- CdI2-type SiS$_2$, temp. 300 K: r2SCAN+rVV10 median velocity of phonons carrying heat along the worst-conducting direction 2.3 km/s, median relaxation time τ of the heat carriers in the most thermally resistive direction 58 ps
- CaY2O4 in Fd-3m, at 300 K: r²SCAN wavenumber below which modes carry 50% of the heat in a polycrystal with 100 nm grains 88 cm^-1, wavenumber below which modes carry 90% of the heat in a polycrystal with 100 nm grains 237 cm^-1
- Sr$_3$Ni$_2$O$_6$ in R$\bar{3}$c: r2SCAN+U highest lattice vibrational frequency 606 cm^-1, maximum ω$_{LO}$(Γ) 605 cm^-1, phonon band centre 311 cm^-1, Debye temperature from the mean lattice vibrational frequency 596 K, largest phonon band gap 29 cm^-1, zero-point energy 57.8 meV/atom
- Sr$_2$InTaO$_6$ in Fm$\bar{3}$m: r²SCAN (remark: has imaginary modes) electronic dielectric constant 4.05, real part of the refractive index 2.01, birefringence magnitude 0.000, reflectance in the transparent region below the gap 0.113, α$_{el}$ 16.4 Å³ per formula unit, highest polar longitudinal optical phonon frequency 781 cm^-1